| Crystal | System | Functional | Remark | Result |
|---|---|---|---|---|
| α-cristobalite SiO2(101) surface with 4.9 single silanol groups per nm² | band of the rock of NH2 bonded to N (mixed with the bend of NH bonded to Mo and N; one mode per cell) at the reacting site after the step O-MoCl4* + N2H4 → O-MoCl3(NHNH2)* + HCl (earlier: MoCl5 binds at O-H and loses Cl as HCl), 1.6 nm² cell | r²SCAN+rVV10 | such values missed their lab check in r2SCAN+rVV10; the product may have lower forms | harm. freq. 1221 cm^-1; harmonic band position after H → D exchange 890 cm^-1 |
| amorphous InGaZnO4 surface carrying 6.9 × 10¹⁴ OH/cm² | band of the bend of OH bonded to Ga and In (the 2nd highest in wavenumber of 3 such; one mode per cell) at the reacting site before the step O-H* + O-AlMe2* → (O)2AlMe* + CH4 (earlier: AlMe3 monomer binds at O-H and loses Me as CH4), 1.2 nm² cell | r²SCAN+rVV10 | such values missed their lab check in r2SCAN+rVV10; one small patch, and a learned potential made the glass; noisy force constants | harm. freq. 822 cm^-1; harmonic band position after H → D exchange 656 cm^-1 |
| β-Si3N4(0001) with 6.0 NH2 and 6.0 NH per nm² | band of the bend of NH bonded to Ru and Si (mixed with the bend of NH bonded to two Si; rock of CH2 bonded to two C; the lower in wavenumber of 2 such; one mode per cell) at the reacting site after the step N-H* + Ru(EtCp)(dmpd) → N-Ru(EtCp)* + Hdmpd (dmpd = 2,4-dimethylpentadienyl), 1.5 nm² cell | r²SCAN+rVV10 | such values missed their lab check in r2SCAN+rVV10; the product may have lower forms | harm. freq. 777 cm^-1 |
| H-passivated Si(100)-2×1 surface made up of H–Si–Si–H dimers | band of the skeletal bend at N bonded to two C and Hf (mixed with the skeletal bend at Hf bonded to three N and Si; the 2nd highest in wavenumber of 3 such; one mode per cell) at the reacting site after the step Si-H* + Hf(NEt2)4 → Si-Hf(NEt2)3* + HNEt2, 1.2 nm² cell | GGA-PBEsol | the product may have lower forms | harm. freq. 465 cm^-1 |